Computed values

| formula | case | method | remark | result |
|---|---|---|---|---|
| pristine TiN(100) | reaction Ru(tmm)(CO)3 → Ru(tmm)(CO)2* + CO* (Ru(tmm)(CO)3 = tricarbonyl(trimethylenemethane)ruthenium) at a full inhibitor layer of pentanenitrile (bound by BuCN → C5H8N* + ½ H2; 2.8 per nm²), in-plane cell area 1.78 nm², pressure of the gas 10 Pa | transition-state theory on r2SCAN+rVV10 | not checked against measurements; from a constrained structure, not a true saddle; its electronic state is in doubt; with estimated vibrations | Arrhenius activation energy Ea with the adsorbed state as initial state, T = 250 °C 1.40 eV; log₁₀ of the Arrhenius prefactor for the surface reaction starting from the adsorbed state, in s⁻¹, at 250 °C 13.1; log k (base 10, k in s⁻¹) for the surface reaction from the adsorbed state at 250 °C -0.4; log10 of the forward rate per site in s⁻¹ at 250 °C, ignoring the reverse reaction -7.0 |
| Ru(chd)(CO)3-dosed a-HfO2, 6.7 OH/nm², i.e. Ru(chd)(CO)3 → Ru(chd)(CO)2* + CO | H2 adsorbed, in-plane cell area 1.19 nm², pressure of the gas 10 Pa | transition-state theory on r2SCAN+rVV10 | not checked against measurements; one patch of a glass that a learned potential made | log10 θ_mol,eq (fractional, non-reactive) at 250 °C -7.8 |
| a-SiO2 with an OH site density of 4.1 sites/nm² | dicarbonyl(methylcyclopentadienyl)(nitrosyl)molybdenum adsorbed on a full inhibitor layer of bis(dimethylamino)dimethylsilane (bound by SiMe2(NMe2)2 + H* → SiC4H12N* + C2H7N; 2.1 per nm²), slab cell with a surface area of 1.45 nm² | HSE06-D3(BJ)//r2SCAN+rVV10 | not checked against measurements; one patch of a glass that a learned potential made; the slab has a lower form | adsorption energy for molecular (undissociated) adsorption, negative if favorable -0.82 eV |
| bare Cu(111) | reaction Hf(NMe2)4 → C8H23HfN4* + H* (by C-H scission; Hf(NMe2)4 = tetrakis(dimethylamido)hafnium) at a full inhibitor layer of 1,3-diisopropylimidazol-2-ylidene (bound by IiPr → IiPr*; 1.3 per nm²), less one molecule per cell,, 1.48 nm² cell | r2SCAN+rVV10 | not checked against measurements; no path to this product was searched | reaction energy before product desorption, relative to the separated reactants -1.37 eV |
| clean tungsten (110) surface | tris(methylcyclopentadienyl)yttrium adsorbed, slab cell with a surface area of 1.13 nm² | r2SCAN+rVV10 | crowded by its periodic images; the adsorbed molecule has a nearly broken bond | adsorption energy for molecular (undissociated) adsorption, negative if favorable -3.92 eV |
| clean ruthenium (10-10) surface | reaction MoO2Cl2 → MoO2Cl* + Cl* at a full inhibitor layer of aniline (bound by aniline → C6H6N* + ½ H2; 3.3 per nm²), less one molecule per cell,, in-plane cell area 0.92 nm², pressure of the gas 10 Pa | transition-state theory on optB88-vdW//r2SCAN+rVV10 | not checked against measurements; from a constrained structure, not a true saddle; its electronic state is in doubt; r2SCAN+rVV10's magnetism here may be an artefact; the product can fall back, so it assumes a further step that takes 1 s; with estimated vibrations | log10 of the site-normalised net rate (s⁻¹) at 250 °C, parallel reactions not considered -4.7; log10 of the site-normalised net rate (s⁻¹) at 400 °C, parallel reactions not considered -3.6; log10 of the site-normalised net rate (s⁻¹) at 550 °C, parallel reactions not considered -3.7 |